A (101̄0)-oriented slab of Rb₂O (t ≈ 14 Å, outermost Rb atoms replaced with K) was studied in PBEsol, where its ionization energy equals 1.83 eV.
CuInS₂ (010) (space group Pna2₁, orthorhombic) (7.7 Å thick film) was studied in LDA, where its ionization energy equals 5.40 eV. In the lab, CuInS2 (I-42d) shows an ionisation energy of 5.05 eV.
Within HSE06, SnHg₃S₄ (100) (space group I4̄2m, tetragonal) (12.0 Å thick film) is found to have an ionization energy of 5.33 eV.
A (110)-oriented slab of LiCl (ca. 12 Å thick) was studied in MS-PBEl, where its ionization energy equals 5.99 eV.
Pb₅CdSe₆ (010) (space group C2/m, monoclinic) (6.4 Å thick film) was studied in HSE06, where its ionization energy equals 4.53 eV.
Within PBEsol, the (11-20) surface of AuCuGa2O4 (space group P-6m2) (6.0 Å film) is found to have an ionization energy of 4.76 eV.
Within N12, the (11-20) surface of ZrTiNi2Ge2 (space group R3m) (8.1 Å film) is found to have an ionization energy of 3.49 eV.
Within PBEsol, the (11-20) surface of GaAl3N3As (space group P3m1) (6.5 Å film) is found to have an ionization energy of 4.56 eV.
CsC₂N₅ (001) (space group C2/c, monoclinic) (15.0 Å thick film) was studied in r2SCAN, where its ionization energy equals 6.83 eV.
Within PBEsol+D3, a (010) film of MgCdHgS3 (about 8 Å thick ({100} on the underlying tetragonal axes)) is found to have an ionization energy of 5.91 eV.
The (11-20) surface of In5N4P (space group R3m) (3.6 Å film) was studied in HSE06, where its ionization energy equals 5.92 eV.
Ba₂GeNAs (010) (space group P2₁/m, monoclinic) (4.2 Å thick film) was studied in LDA, where its ionization energy equals 2.68 eV.
Within r2SCAN, SiSn (110) (space group I2₁3, cubic) (10.1-Å-thick slab passivated with hydrogen) is found to have an ionization energy of 4.57 eV.
Within PBEsol, BaZnTiSe₄ (100) (space group P4/nbm, tetragonal) (4.1 Å thick film) is found to have an ionization energy of 5.55 eV.
The (100) surface of In2S3 (space group P21/m) (12.4 Å film) was studied in PBEsol, where its ionization energy equals 6.76 eV.
TlHfS₂Cl (100) (space group P2₁/m, monoclinic) (16.0 Å thick film) was studied in MS1, where its ionization energy equals 5.88 eV.